[PBEsol ΔSCF on r²SCAN+rVV10 geometries] dried a-SiO2 slab with a free OH coverage of 1.4 nm⁻² and strained Si exposed at the surface, C atom (bonded to 3 H and C) of intact adsorbed HexSH, coverage 0.69 per nm² (remark: its lab check passed, but had no case like this; one small patch, and a learned potential made the glass; the surface is metastable, as it has a lower form): carbon 1s ionisation energy referred to the adsorbate-free surface's vacuum level after calibration against a single measured line = 289.87 eV